Computed values

| crystal | symmetry | system | theory | remark | result |
|---|---|---|---|---|---|
| Ba2PtCu | R3m | (11-20) surface, 8.9 Å film | vdW-DF3-opt2 | - | average DOS within approximately ±0.2 eV of the Fermi level 0.845 states/eV per atom |
| calcium zinc oxide CaZn7O8 | P3m1, No. 156 | - | DD-PBE0 | - | theoretical widest band gap in the vicinity of the Fermi level 2.961 eV; theoretical HOMO-LUMO gap 2.961 eV |
| tetragonal Mg2TiO4 | - | Fe_Ti, 1/4 substitution | hybrid DFT (HSE06) | doubtful | theoretical widest band gap in the vicinity of the Fermi level 3.202 eV |
| Bi2CN17 | P1 | far pair | HSE06+D3(BJ) | doubtful | theoretical widest band gap in the vicinity of the Fermi level 1.377 eV |